crystal  symmetry  functional  q_Bader(H) [e]
orthorhombic Co1 H7 K2  Imm2  r2SCAN  -0.29
orthorhombic H7 Ir1 Na2  Imm2  r2SCAN  -0.28